Simulation summary

compound  symmetry  method  remark  result
CuAlF6  R-3  DFT-r2SCAN  -  modulus of elasticity in shear 59.0 GPa; Young's modulus 131 GPa; transverse contraction ratio 0.11; density 3.99 g/cc; inverse volume compressibility 50.3 GPa; elastic anisotropy (universal index) 2.1
C13H11BrN2O  P-1  r²SCAN with spin–orbit coupling  -  r2SCAN-calculated gap including spin-orbit effects 2.76 eV
Y3Pd2  P4/mbm  DFT-r2SCAN  -  L* 79; a* (CIELAB colour) -1; b* 9; C* 9
RhIrP  F-43m  DFT-r2SCAN  -  K0 275 GPa
CaPtCuGa2  I-4m2  DFT-r2SCAN  -  reflectance at 450 nm 51 %; reflectance at 550 nm 68 %; reflectance at 633 nm 74 %; reflectance at 650 nm 75 %
GaAlS3  P21/m  r²SCAN+rVV10  -  E_hull 107 meV atom⁻¹; cohesion energy 4.13 eV per atom; density 3.07 g/cc
BaPdGe  P213  DFT-r2SCAN  metallic, and in good metals electrons carry most of the heat  electronic contribution to the thermal conductivity (WF law, PBEsol, 300 K) 14 W m⁻¹ K⁻¹; Pugh ratio (K/G) 2.90; longitudinal sound velocity 3.69 km s⁻¹; transverse sound velocity 1.79 km s⁻¹; mean acoustic wave velocity 2.02 km s⁻¹; Debye temperature 202 K; lower limit of lattice thermal conductivity 0.46 W m⁻¹ K⁻¹
KNaMn2Cl6  C2/c  r²SCAN+U+rVV10  -  first-neighbor distance r(Mn–Cl) 2.32 Å; first-neighbor distance r(Na–Cl) 2.70 Å; first-neighbor distance r(K–Cl) 3.00 Å